Computed values

Crystal & Space group & System & Method & Remark & Surface energy γ [J/m2] \\
\hline
rhombohedral Li$_{6}$Mg(14-50) & No. 148 & - & r²SCAN & perhaps lowered by a distortion & 0.5 \\
trigonal Ni$_{3}$AlO$_{6}$(10-12) & No. 164 & - & r²SCAN & - & 0.9 \\
KSr2BiO5 & Immm & (001) surface & r²SCAN & - & 0.9 \\
rhombohedral ordered ScSe$_{0.8}$S$_{0.2}$(10-11) & No. 166 & - & r²SCAN & - & 0.9 \\
tetragonal MgAs$_{2}$O$_{4}$(201) & No. 135 & - & r²SCAN & - & 0.5 \\
CaRh2O4 & Pnma & (201) surface & r²SCAN & - & 1.9 \\
cubic Zr$_{6}$Co$_{23}$(100) & No. 225 & - & r²SCAN & - & 2.4 \\
Hf2CuGa3 & P3m1 & (10-10) surface & r²SCAN & - & 1.6 \\
tetragonal YRhGa$_{3}$Ge(116) & No. 107 & - & r²SCAN & - & 1.1 \\
orthorhombic Ca$_{2}$AlPN$_{4}$(001) & No. 59 & - & r²SCAN & - & 1.1 \\
orthorhombic ZnBe$_{2}$Te$_{3}$(100) & No. 44 & - & r2SCAN+rVV10 & - & 0.5 \\
rhombohedral Y$_{2}$Zr$_{2}$N$_{3}$(0001) & No. 166 & - & r²SCAN & - & 1.1 \\
wurtzite GaSb(10-12) & No. 186 & - & r²SCAN & may be polar & 0.7 \\
orthorhombic TaNiGe(013) & No. 62 & spin-restricted & r²SCAN & - & 2.2 \\
tetragonal Sc$_{2}$CuGa$_{8}$(001) & No. 123 & - & r²SCAN & - & 1.1 \\
orthorhombic Ag$_{2}$Au$_{3}$Zn$_{3}$(110) & No. 71 & - & r²SCAN & perhaps lowered by a distortion & 1.0 \\
orthorhombic BaAg$_{3}$Al$_{5}$(001) & No. 63 & - & r²SCAN & - & 0.9 \\
La2Pd2O7 & Fd-3m & (111) surface & r2SCAN+rVV10 & may be polar & 1.4 \\
orthorhombic Ba$_{4}$CuGa$_{3}$(001) & No. 25 & - & r2SCAN+rVV10 & - & 0.4 \\
hexagonal Ti$_{4}$GeN$_{3}$(10-10) & No. 194 & - & r²SCAN & - & 1.8 \\
trigonal ordered Ge$_{0.25}$Si$_{0.75}$O$_{2}$(20-21) & No. 154 & - & r²SCAN & - & 1.6 \\
tetragonal Ta$_{4}$Ru(110) & No. 87 & - & r²SCAN & - & 2.9 \\
SrWN3 & P1 & (001) surface & r2SCAN+rVV10 & - & 1.0 \\
rhombohedral Ca$_{4}$ZnSe$_{5}$(11-20) & No. 160 & - & r²SCAN & - & 0.4 \\